According to r2SCAN+rVV10, Si(OEt)4 adsorbed on bare Al(111) (molecular adsorbate, areal density 0.91 nm⁻²) has a surface distortion energy of 0.12 eV, a deformation energy of the adsorbate of 0.28 eV, an adsorbate-surface interaction energy relative to the deformed fragments of -1.28 eV and an E_ads,nl (nonlocal dispersion part of the adsorption energy) of -0.67 eV.

According to r2SCAN+rVV10, CO on GaAs(100)-(2×2) capped by As-S mixed dimers (molecular adsorbate, areal density 0.78 nm⁻²) (remark: a bond of the surface opens) has a surface distortion energy of 0.98 eV, a deformation energy of the adsorbate of 0.02 eV, an adsorbate-surface interaction energy relative to the deformed fragments of -1.32 eV, an E_ads,nl (nonlocal dispersion part of the adsorption energy) of -0.13 eV, a ΔZPE_ads of 0.07 eV and a highest-frequency harmonic mode of the adsorbate of 2022 cm⁻¹.